First-principles data

clean AlN(10-10) surface, ordered monolayer of the thiol C11H24S (R-SH → RS* + H*, R = undecyl, H* on a surface anion), areal density 3.24 nm⁻², 1-molecule supercell; rev-vdW-DF2 (remark: this kind of calculation missed its lab check; such changes were mostly too negative); change in work function on coating (the step in the vacuum level, with no band bending): -0.86 eV
clean (001) surface of monoclinic ZrO2, ordered monolayer of the amine C10H6F17N (R-NH2 → RNH2*, R = 1H,1H,2H,2H-perfluorodecyl), areal density 1.86 nm⁻², 1-molecule supercell; rev-vdW-DF2 (remark: this kind of calculation missed its lab check; such changes were mostly too negative; the surface may rebuild to a lower form); change in work function on coating (the step in the vacuum level, with no band bending): -0.54 eV
unpassivated (110) face of rutile-structured TiO2, ordered monolayer of the carboxylic acid C13H10O2 (R-COOH → RCOO* + H*, R = biphenyl-4-yl, H* on a surface anion), areal density 2.61 nm⁻², 1-molecule supercell; optB88-vdW on rev-vdW-DF2 geometries (remark: this kind of calculation missed its lab check; sensitive to the slab's thickness; such changes were mostly too negative); change in work function on coating (the step in the vacuum level, with no band bending): -1.46 eV
bare Rh(111), ordered monolayer of the thiol C11H24OS (R-SH → RS* + ½ H2, R = 11-hydroxyundecyl), 4.6 molecules per nm², 2 per cell; BEEF-vdW on rev-vdW-DF2 geometries (remark: this kind of calculation missed its lab check; such changes were mostly too negative); change in work function on coating: -2.12 eV
α-quartz SiO2(0001) with a surface concentration of geminal silanols of 9.7 × 10¹⁴ cm⁻², ordered monolayer of the aminosilane C15H36N2Si (O-H* + R-SiMe2(NMe2) → O-SiMe2R* + HNMe2, R = 11-aminoundecyl), areal density 3.25 nm⁻², 2-molecule supercell; optB88-vdW on rev-vdW-DF2 geometries (remark: this kind of calculation missed its lab check; such changes were mostly too negative); change in work function on coating (the step in the vacuum level, with no band bending): -0.93 eV
adsorbate-free Ta(110) surface, ordered monolayer of the alcohol C8H18O (R-OH → RO* + ½ H2, R = octyl), areal density 4.35 nm⁻², 1-molecule supercell; rev-vdW-DF2 (remark: this kind of calculation missed its lab check; such changes were mostly too negative); change in work function on coating: -2.29 eV